## KAuS (space group Cmcm)
r2SCAN and r2SCAN+rVV10 results
highest polar longitudinal optical phonon frequency: 349 cm^-1

## thallium molybdate (space group C2)
r²SCAN results
highest polar longitudinal optical phonon frequency: 903 cm^-1

## Sr2PdHfO6 (space group P2_1/c)
r²SCAN results
highest polar longitudinal optical phonon frequency: 736 cm^-1

## CsYHgSe3 (space group Cmcm)
r2SCAN and r2SCAN+rVV10 results
highest polar longitudinal optical phonon frequency: 216 cm^-1